Computed values

formula; symmetry; case; theory; remark; result
WMoRu2; P4/mmm; -; DFT-LDA; -; lowest zone-centre optic mode frequency (negative when imaginary) 123.8 cm-1
Cu5Si; P-62m; -3% uniaxial strain along [11-20]; HSE; -; lowest zone-centre optic mode frequency (negative when imaginary) 98.04 cm-1
Ru2Si; P-62m; on the lattice of Co2Si; PET-OMat-S (machine-learned potential); -; lowest zone-centre optic mode frequency (negative when imaginary) 148.1 cm-1
AgPt2Pd2La; Imm2, no. 44; -; SevenNet-0 (machine-learned potential); -; lowest zone-centre optic mode frequency (negative when imaginary) 37.63 cm-1
NiAuCo; I4mm, no. 107; -; HSE; doubtful: the cell isn't fully relaxed; lowest zone-centre optic mode frequency (negative when imaginary) 103.2 cm-1
Ca4Zn; I4/m; -; GGA-PBEsol; -; lowest zone-centre optic mode frequency (negative when imaginary) 84.73 cm-1
ZrNi2P2; I4/mmm; +1% biaxial strain in the (100) plane; GGA-PBEsol; -; lowest zone-centre optic mode frequency (negative when imaginary) 151.5 cm-1
Pt5Ru; Cmmm, no. 65; -; PET-OMat-S (machine-learned potential); -; lowest zone-centre optic mode frequency (negative when imaginary) 92.27 cm-1
CuLuO2; P6_3/mmc, no. 194; biaxially strained by -0.5% in the (10-10) plane; GGA-PBEsol; -; "lowest zone-centre optic mode frequency (negative when imaginary) 26.02 cm-1; average high-frequency dielectric constant 5.261; zero-frequency electronic refractive index (directional average) 2.294"
SnNaBr3; Cmc2_1, no. 36; -; rVV10; -; lowest zone-centre optic mode frequency (negative when imaginary) 28.42 cm-1
Zn6SeTe5; P-4m2; -; GGA-PBEsol; -; lowest zone-centre optic mode frequency (negative when imaginary) 37.79 cm-1
YSc2InN4; P4/mmm; +2% biaxial strain in the (001) plane; SOGGA; -; lowest zone-centre optic mode frequency (negative when imaginary) -139.2 cm-1